{"compound": "In3Pd4Mg", "space_group": "Im-3m", "method": "DFT-r2SCAN", "density [g/cm³]": 9.68, "energy above competing phases [meV/atom]": -1, "cohesive energy [eV/atom]": 3.81, "states at Fermi level [per eV per atom]": 0.34}